Computed values

According to PET-OMAD-S (machine-learned potential), AlGa$_{4}$InP$_{6}$ (Cm) (+1.5% (100) biaxial strain) has an atomic volume of 21.4 Å3/atom.
According to PET-OMAD-S (machine-learned potential), HfN$_{6}$Ti$_{2}$V$_{3}$ (C2/m) (uniaxially strained by +1% along [001]) has an E$_{strained}$ − E$_{unstrained}$ of 1.313 meV per atom and a σ (uniaxial, tension positive) of 4.474 GPa.
At the r2SCAN level, GaAlN2 (P3m1) shows a calculated band gap of 3.38 eV.
According to WC, O$_{6}$Si$_{2}$Sn (C2) has an atomic volume of 13.3 Å3/atom.